First-principles data

compound  space group  case  functional  remark  result
ScNbSe4  P-6m2  -  PBE+D3(BJ)  -  E$_f$ -0.92 eV/atom
SnGeSeTe  No. 160  -  r²SCAN  -  average electron effective mass 0.22 m_0
Ca3Pb  Pm-3m  -0.8% uniaxial strain along [001]  GGA-PBE  doubtful  DOS near E$_F$ (about ±0.2 eV) 0.297 states/eV per atom
In2NP  P-6m2  -  vdW-DF-cx  -  average volume per atom 24.2 A^3/atom
ZnHgSTe  No. 160  -  r²SCAN  -  DOS near E$_F$ (about ±0.2 eV) 0.050 states/eV per atom
AlGa$_2$As$_3$  No. 44  biaxially strained by +1% in the (001) plane  DFT-LDA  -  strain energy per atom 1.627 meV/atom; average in-plane normal stress (+ tensile, − compressive) 1.155 GPa
PbCs$_2$F$_6$  No. 225  -  GGA-PBE  -  E$_f$ -2.42 eV/atom
TiWSSe$_3$  No. 156  -  GFN1-xTB (tight binding)  -  average volume per atom 18.2 A^3/atom
CsCuVN2  P-4m2  -  SevenNet-0 (machine-learned potential)  without LO-TO splitting  highest-frequency Γ mode without LO–TO splitting 370 cm-1
Hf2MoTiO8  Pmm2  -  WC  -  maximum spin magnetic moment on a single atom 1.508 μ_B
monoclinic K$_2$TeCl$_6$  -  -  r²SCAN  -  average of the 6 shortest interatomic distances from the Te site 2.555 angstrom
ordered Ga$_{0.5}$Al$_{0.5}$Sb  No. 8  +3.6% [100] uniaxial strain  GGA-PBEsol  -  average volume per atom 29.6 A^3/atom